Simulation summary

At the r2SCAN level, Al_i in amorphous GeSe<sub>2</sub> (charge state +1, averaged over the lowest-energy site in each cell) (remark: this method missed its lab check; a learned potential made the glass; the guest binds to a flaw of the glass in some cells) shows a distance from Al to its nearest atom of 2.36 Å.